DFT results

Zr5AgIn4 (space group P4/mmm), mercury substituting for indium (site 1 of 2), 1 in every 16 substituted / PBEsol / density of states within about 0.4 eV of the Fermi energy 0.688 states/eV per atom
Mg3Sc4Rh (space group P4/mmm) / PBEsol / atomic volume 21.1 Å^3/atom
B8N3P4As (space group Pmm2) / LDA / calculated widest band gap in the vicinity of the Fermi level 0.506 eV / calculated gap between the highest occupied and lowest unoccupied levels 0.506 eV
MgY4Rh5 (space group P4/mmm), hafnium substituting for yttrium (14-fold site), 1 in every 16 substituted / r2SCAN+SOC (remark: doubtful: it includes the strain energy of another functional's geometry) / substitutional energy -0.32 eV
SrLa2Ag6 (space group P6/mmm) / AM05 (remark: doubtful: it includes the strain energy of another functional's geometry) / E_f -0.22 eV/atom
CaIr2RhAl4 (space group R-3m) / r2SCAN+SOC / density of states within about 0.2 eV of the Fermi energy 0.158 states/eV per atom
fergusonite lanthanum niobate, (110)-oriented surface, 4.9 Å slab / SevenNet-l3i5 (machine-learned potential) (remark: doubtful) / surface formation energy 0.67 J m⁻²
Be3Zn3Si5GeAs12 (space group P1) / PBEsol (remark: doubtful) / electron effective mass 0.35 m_e
manganese(II) selenide (MnSe) (space group I-4m2), neutral vacancy on the selenium sublattice, cell size N_atoms = 32 / PBEsol+DMFT / largest long-lived d-shell local moment in the paramagnetic state 4.812 μ_B / instantaneous d-shell moment (maximum over sites) 4.832 μ_B
silicon carbide (SiC) (space group Cm), phosphorus substituting for silicon (site 7 of 7), doped with 7.14% phosphorus / HISS / density of states within about 0.4 eV of the Fermi energy 0.078 states/eV per atom
MgZrSb (space group I4/mmm) / r2SCAN / density of states within about 0.2 eV of the Fermi energy 0.471 states/eV per atom
CaAuAl (space group Pnma), neutral vacancy on the calcium sublattice, cell size N_atoms = 24 / r2SCAN / density of states within about 0.4 eV of the Fermi energy 0.411 states/eV per atom
Rh3Ni (space group Pm-3m), (111) surface, 4.3 Å film / LDA / spin polarisation in the vicinity of the Fermi level -1.60 % / largest single-site spin moment (m_max) 0.576 μ_B
Ti4Zn2AlGa5 (space group Cm) / HSE06 / calculated band gap 0.00 eV
TiMn2Sb (space group Fm-3m) / r2SCAN (remark: doubtful) / unit-cell parameter a 6.358 Å
beryllium diphosphide (BeP2) (space group P21/c), neutral hydrogen in an interstitial position, cell size N_atoms = 24 / HSE06 / calculated widest band gap in the vicinity of the Fermi level 1.525 eV / calculated gap between the highest occupied and lowest unoccupied levels 0.000 eV
Sr2Pd (space group I4/mcm), (101)-oriented surface, 10.1 Å slab / HSE12s (remark: doubtful: it includes the strain energy of another functional's geometry) / surface formation energy 0.44 J m⁻²
YTiCu3Pd3 (space group Pm) / r2SCAN / atomic volume 15.3 Å^3/atom
Ta4SiSe8 (space group F-43m) / PET-MAD-S 1.6 (machine-learned potential) / E_f -0.79 eV/atom
PtNi6AgAl8 (space group Cmmm), neutral silver-on-nickel antisite (site 3 of 3), cell size N_atoms = 32 / AM05 / density of states within about 0.4 eV of the Fermi energy 0.345 states/eV per atom
BaSr2In3Sn3H3 (space group R3) / HSE06 / calculated band gap 0.85 eV
CrBO4 (space group I-4), neutral vacancy on the chromium sublattice, cell size N_atoms = 30 / PBEsol+DMFT / largest long-lived d-shell local moment in the paramagnetic state 0.713 μ_B / instantaneous d-shell moment (maximum over sites) 1.767 μ_B
La2ScZn (space group P4mm) / rMS-RPBEl (remark: doubtful: it includes the strain energy of another functional's geometry) / E_f -0.14 eV/atom
KAgInCl6 (space group C2) / r2SCAN-L / density of states within about 0.2 eV of the Fermi energy 0.606 states/eV per atom